* diffusion of the pair of substitutional P and a vacancy on Ni sites along the Σ5 (310)[001] symmetric tilt grain boundary in CsCl-type NiAl: RPBE (remark: not checked against measurements) segregation energy relative to the same defect in bulk NiAl (negative = favourable) -1.90 eV